{"compound": "CuSeO₄", "space_group": "Cmcm, orthorhombic", "method": "r2SCAN", "magnetization M [μB/atom]": 0.17}
{"compound": "NaNi₃GeSi", "space_group": "Imm2, orthorhombic", "method": "PBE", "magnetization M [μB/atom]": 0.00}
{"compound": "IrMn", "space_group": "P4/mmm", "system": "-3% uniaxial strain along [110]", "method": "LAK", "remark": "doubtful", "magnetization M [μB/atom]": 1.51}
{"compound": "γ′-Fe₄C", "space_group": "Pm-3m, cubic", "system": "(001)-plane biaxial strain: +1%", "method": "PBE", "magnetization M [μB/atom]": 1.62}
{"compound": "beta-FeB", "space_group": "Pnma", "system": "+2% biaxial strain in the (001) plane", "method": "RPBE", "magnetization M [μB/atom]": 0.61, "experiment": "unstrained FeB (FeB type, Pnma): saturation moment per atom 0.56 μB (bulk magnetic measurements)"}
{"compound": "CoIr₂RuSi₄", "space_group": "Pm, monoclinic", "system": "P = 6 GPa", "method": "LDA", "magnetization M [μB/atom]": 0.00}
{"compound": "Ba2FeNbO6", "space_group": "Amm2", "system": "-1.6% biaxial strain in the (001) plane", "method": "PBE", "magnetization M [μB/atom]": 0.41}
{"compound": "FeAlN₂O₈", "space_group": "C2, monoclinic", "method": "revPBE", "magnetization M [μB/atom]": 0.42}